Calculated properties

r2SCAN gives the (121) surface of Na3AgO2 (space group Ibam) an oxygen adsorption energy E_ads using this trial's XC functional of 2.10 eV, an E_ads of OH (this calculation's functional) of 0.05 eV and an adsorption energy of O relative to that of OH with the functional used in the trial of 2.05 eV.
r2SCAN+rVV10 predicts that the La3Sb2S (0 1 0) surface (space group Fddd, orthorhombic) has an oxygen adsorption energy E_ads using this trial's XC functional of -1.64 eV.